Crystal & Symmetry & System & Theory & Remark & Result \\
\hline
diamond cubic Si & Fd-3m & Cd on Si's site, charge 0, spin 1, about C3v symmetry, nucleus: Si with 4 Si at 2.33 to 2.36 Å, 4.71 Å from the atom with the most spin, mean of 3 alike & HSE06 hybrid DFT & the ground state is unsure & local spin population from Voronoi analysis 0.013 electrons; N$_s$↑ − N$_s$↓ in the atom's PAW sphere 0.001 electrons; p-projected spin magnetization within the atom's PAW sphere 0.007 electrons \\
o-HfO$_2$ & Pca2$_1$, #29 & V$_{\mathrm{O}}$, charge +1, spin 1/2, on the O site with 3 Hf at a mean 2.10 Å, about C1 symmetry, nucleus: Hf with 7 O at 2.04 to 2.26 Å, 6.47 Å from the atom with the most spin & r2SCAN on HSE06 geometries & the electron may be partly the host's own & local spin population from Voronoi analysis 0.005 electrons \\